Computed values

Calculations on the holmium nickel carbide HoNiC$_{2}$ (Amm2) with r2SCAN yield a N(E$_{F}$) of 0.25 per eV per atom. With r2SCAN, we obtain for CaMgPt4 (F-43m) a N(E$_{F}$) of 1.00 per eV per atom. Calculations on Sc$_{6}$GeP$_{2}$Se$_{3}$ (C2/m) with r2SCAN yield a N(E$_{F}$) of 0.34 per eV per atom. With r2SCAN, we obtain for Ni2PtAl (P4/mmm) a N(E$_{F}$) of 0.45 per eV per atom. With r2SCAN, we obtain for VWAl (Cmcm) a N(E$_{F}$) of 0.37 per eV per atom. With r2SCAN, we obtain for the Sr-Pd-Zn compound Sr$_{3}$Pd$_{3}$Zn (C2/m) a N(E$_{F}$) of 0.35 per eV per atom. With r2SCAN, we obtain for the Ca-Au-Ga compound CaAu$_{2}$Ga (R-3m) a N(E$_{F}$) of 0.39 per eV per atom. With r2SCAN, we obtain for NiAu14Sn (Amm2) a N(E$_{F}$) of 0.36 per eV per atom. Calculations on the Co-Ir compound Co$_{5}$Ir (C2/m) with r2SCAN yield a N(E$_{F}$) of 0.86 per eV per atom. With r2SCAN+rVV10, we obtain for MnIn$_{2}$Se$_{2}$S$_{2}$ (R3m) a N(E$_{F}$) of 0.033 per eV per atom. Calculations on the yttrium palladium silicide Y$_{2}$PdSi$_{3}$ (P6/mmm) with r2SCAN yield a N(E$_{F}$) of 0.35 per eV per atom. Calculations on Zr2IrGe (P21/m) with r2SCAN yield a N(E$_{F}$) of 0.82 per eV per atom.